DFT results

- K₂BiSbO₆ (space group R3): DFT-PBE formation energy referenced to the R3̄ phases of KSbO₃ and KBiO₃ 1.971 meV atom⁻¹